Simulation summary

- trigonal CaBi2O6 (P-31m): GW (G₀W₀@PBEsol) calculated band gap 2.5 eV